a free-standing (110) film of 2 cation layers cut from tetragonal (P42/nmc) HfO2 (indexed on a 3.6 × 3.6 × 5.2 Å cell, with 2 × (O replaced by 2 F) on each face per 26 Å² cell) was studied in one-shot HSE06 on r²SCAN+rVV10 orbitals and geometries (remark: not checked against measurements; the film left that phase as it relaxed, and what it became depends on the search), where its slab excess energy over the bulk crystal and isolated HF and H2O at 0 K, divided by the combined area of both faces equals -1.544 J/m2 and its ΔE vs. bulk m-phase (P21/c) and free HF and H2O at 0 K equals -1097.2 meV per cation.

Within r²SCAN on r²SCAN+rVV10 geometries, a t-Hf0.5Zr0.5O2 (110) slab in vacuum (P42/nmc, 3 cation layers) (clean slab, Hf and Zr on alternating planes, indexed to a 3.6 × 3.6 × 5.2 Å bulk cell) (remark: not checked against measurements; the film left that phase as it relaxed, and what it became depends on the search) is found to have a slab energy in excess of the bulk crystal divided by the total area of both surfaces of 1.368 J/m2, an energy with respect to the bulk monoclinic (P21/c) phase of 860.7 meV per cation and a vacuum-level difference ΔE_vac between the two sides (absolute value) of 0.01 eV.

Within r²SCAN on r²SCAN+rVV10 geometries, a polar o-phase (Pca21) ZrO2 (111) film with 8 layers of metal ions and vacuum on both sides (polar c axis, optimized in-plane lattice constants, as-cut surface areas used, unpassivated) (remark: not checked against measurements; includes the effect of the field from its faces' net charge) is found to have a slab energy in excess of the bulk crystal divided by the total area of both surfaces of 1.429 J/m2 and an energy with respect to the bulk monoclinic (P21/c) phase of 305.1 meV per cation.